Simulation summary

Formula  Symmetry  System  Functional  Remark  Result  experiment
Zr6CN3  R3  neutral N vacancy (site 1 of 3), 30-atom cell, from the pure elements  r²SCAN  -  formation energy 3.87 eV  -
AlLiO2  P41212  point defect V_Al^0, 32-atom supercell  GGA-PBEsol  -  mean outward shift of the defect site's first shell of neighbours 0.176 Å; largest shift of a host atom 0.312 Å  -
α-MoB2  -  (11-20) slab, film thickness 10.6 Å  rev-vdW-DF2  doubtful: it includes the strain energy of another functional's geometry  surface energy 2.56 J/m²  -
WTiAg2O6  R3  -  GGA-PBE  -  calculated band gap 1.83 eV  -
ordered Hf0.5Zr0.5S2  C2/m  nanosheet, 3L  PET-OMat-S+D3(BJ) (machine-learned potential)  -  cleavage energy 0.44 J/m²  -
2H-WS2  P63/mmc  As substituting for S, 1 in 16  rev-vdW-DF2  -  lattice constant a 3.188 Å; lattice constant c 12.25 Å; mean distance from the doped site to its 3 nearest neighbours 2.544 Å; change in volume per atom -0.002 %  -
WC-type NbN  -  (11-20) slab, film thickness 8.9 Å  GGA-PBE  -  work function 4.07 eV  NbN (phase not stated): work function = 3.92 eV
AlWTi  Fmm2  (001) slab, film thickness 14.0 Å  WC  -  calculated band gap 0.00 eV  -